First-principles data

According to DFT-PBEsol, a zinc-on-gallium substitution (Zn_Ga) in Ag₂BGaO₄ (I-4) (substitution level 1/5) has a substitution energy E_sub of 2.0 eV. According to r²SCANh, CuInO₆Si₂ (R3) has a calculated electronic gap between occupied and empty levels of 1.601 eV. According to B3PW91, PbCdBr2I2 (C2/m) has a calculated widest band gap in the vicinity of the Fermi level of 3.766 eV and a calculated electronic gap between occupied and empty levels of 3.766 eV. According to DFT-HSE06, a thin (001)-oriented layer of Pb₂O₃ (dilead trioxide) (thickness ~9 Å, Sn replacing the outermost Pb atoms) has a conduction band minimum below the vacuum level of 4.4 eV. According to SevenNet-0+D3(BJ) (machine-learned potential), Ga2AlAs2Sb (Imm2) has a GH of 21.07 GPa, an aggregate Young's modulus Y (VRH) of 56.44 GPa, a Voigt-Reuss-Hill Poisson ratio ν_VRH of 0.339, an aggregate compressional wave velocity VP of 4.197 km s⁻¹, a speed of sound (shear waves, polycrystal) of 2.070 km s⁻¹ and a θD from elastic constants of 237.7 K. According to DFT (LDA), a calcium-on-magnesium substitution (Ca_Mg) (next to 2 Cu, 2 La and 8 Mg) in CuLaMg₄ (P-62m) (substitution level 1/24) has an electronic DOS in a window of about ±0.4 eV centered on the Fermi energy of 0.605 states/eV per atom. According to DFT-HSE06, the (001) surface of CrGa₅Ti₆ (Immm) (slab thickness = 18.0 Å) has a work function Φ of 4.4 eV. According to DFT-r2SCAN, CuNb₁₆Pt (Cmmm) has an average bond length from Cu to its 8 closest atoms of 2.804 Å.